RPBE ΔSCF on r2SCAN+rVV10 geometries run on (2×2) phase of fcc-site O on Ir(111) at 1/4 ML coverage, surface Ir atom (bonded to 9 Ir, and to P of the adsorbate; 1.1 Å below the adsorbate-free surface's top heavy atom) beside reacted PCl3 (split into Cl2P (on Ir and O) and Cl (on Ir)), surface concentration Γ = 0.98 nm⁻² (remark: its lab check passed, but had no case like this; other products may be lower) finished: Ir 4f7/2 BE (vs. EF, one-point calibration to experiment) = 60.69 eV, ΔEB(Ir 4f7/2) relative to the substrate line = -0.12 eV